Computed values

formula & system & theory & remark & result \\
\hline
clean W(100) & one impact of a neutral 25 eV He atom, target at 0 K, bombarded at normal incidence, line of incidence 1.65 and 1.80 Å from two W atoms in the top surface plane, depth zero at the highest host atom, negative on the vacuum side & r2SCAN molecular dynamics & one trajectory, not a mean & kinetic energy of the slab (at 80.1 fs) 1.15 eV \\
clean Pt(111) & one impact of a neutral 4 eV Xe atom, polar angle of incidence 45°, impact parameters of 1.34 Å and 1.03 Å with respect to two first-layer Pt atoms, surface temperature 0 K, depth counted downward from the top host atom & r2SCAN molecular dynamics & one trajectory, not a mean & kinetic energy of the slab (at 1.3 fs) 0.00 eV; kinetic energy of the slab (at 27.2 fs) 0.00 eV; kinetic energy of the slab (at 53.6 fs) 0.00 eV; kinetic energy of the slab (at 80 fs) 0.00 eV; kinetic energy of the slab (at 107 fs) 0.01 eV; kinetic energy of the slab (at 136.1 fs) 0.11 eV \\
pristine (-111) facet of m-HfO2 & one impact of a neutral 25 eV Ar atom, normally incident, aimed 0.80 Å from O at depth 1.2 Å and 1.59 Å from Hf at depth 1.2 Å, substrate temperature 0 K, depths relative to the highest substrate atom, negative above it & r2SCAN molecular dynamics & one trajectory, not a mean & kinetic energy of the slab (at 36.4 fs) 8.89 eV; kinetic energy of the slab (at 52.4 fs) 8.17 eV; kinetic energy of the slab (at 101 fs) 7.48 eV; kinetic energy of the slab (at 131 fs) 7.04 eV; kinetic energy of the slab (at 146 fs) 8.81 eV; kinetic energy of the slab (at 176 fs) 9.30 eV \\
adsorbate-free buckled-dimer Si(100)-p(2×2) surface & one impact of a neutral 25 eV H atom, perpendicular incidence, nominal impact point 0.1 Å from the topmost Si, incidence axis 0.10 Å from Si in the top layer and 1.82 Å from Si 1.4 Å below that layer, T_s = 0 K, depth zero at the host's topmost atom and increasing into the bulk & r2SCAN molecular dynamics & the pseudopotentials make the closest collision's repulsion too low; one trajectory, not a mean & kinetic energy of the slab (at 0.1 fs) 0.00 eV; kinetic energy of the slab (at 1 fs) 0.00 eV; kinetic energy of the slab (at 1.9 fs) 0.00 eV; kinetic energy of the slab (at 2.8 fs) 0.00 eV; kinetic energy of the slab (at 3.9 fs) 0.77 eV; kinetic energy of the slab (at 4.4 fs) 2.44 eV \\
graphite(0001) & one impact of a neutral 36 eV Ar atom, incident along the normal, on a line that passes 0.08 Å from C at the top and 1.36 Å from C at the top, slab at 0 K, depths below the host's highest atom, negative above it & r2SCAN molecular dynamics & one trajectory, not a mean & kinetic energy of the slab (at 65.7 fs) 14.18 eV; kinetic energy of the slab (at 78.4 fs) 12.01 eV; kinetic energy of the slab (at 88 fs) 12.90 eV; kinetic energy of the slab (at 97.8 fs) 9.62 eV; kinetic energy of the slab (at 139.9 fs) 10.52 eV \\